Computed values

DFT-r2SCAN gives Sc on Hf's site near the interface of monoclinic HfO2(001) on amorphous SiO2 (depth 1.1 Å into m-HfO₂ measured from interface 2, 7 O neighbours) (remark: one site in one model; shallow levels aren't counted) a stable charge state with the Fermi level at the VBM of monoclinic HfO₂ of 1 e and a defect charge state favoured when the Fermi level sits at the conduction-band minimum of m-HfO₂ of -1 e.